We ran DFT-r2SCAN on a (101) slab of LaPrNi8Ru2 (space group Pmma) and found that its surface energy γ is 1.95 J m⁻².